DFT results

crystal	symmetry	case	functional	result
Si2CGe	P3m1	-	r2SCAN meta-GGA	cell volume per atom 15.2 Å³/atom
Hf2GeSi3N8	Cm	-	PET-MAD-S 1.6 (machine-learned potential)	ΔHf -0.96 eV/atom
ordered Sn0.5Ge0.5Se	Pmc2_1	two-dimensional crystal, number of layers: 3	HSE06@PBE	calculated Eg 1.04 eV
Ta3Nb2VN6	P31m	-	PET-OMAD-S (machine-learned potential)	cell volume per atom 11.0 Å³/atom